Crystal, System, Theory, Remark, Result
H_i in a-In-Hf-O (In:Hf = 5:1), mean of the values at the individual sites, HISS, "a learned potential made the glass; not checked against measurements; leaves out levels buried in the valence band, so may be too shallow; some of its traps are shallow in r2SCAN, and may ionise in a larger cell", "filled Kohn-Sham defect level relative to the conduction band minimum (charge -1, as a hydroxyl beside two trapped electrons) -1.38 eV"
an O vacancy in amorphous In-Sn-Zn oxide (In:Sn:Zn = 3:1:2), mean over sites, DFT (r2SCAN), "a learned potential made the glass; probably too shallow; leaves out levels buried in the valence band, so may be too shallow; some of its traps are shallow in r2SCAN, and may ionise in a larger cell", filled Kohn-Sham defect level relative to the conduction band minimum (charge 0) -0.37 eV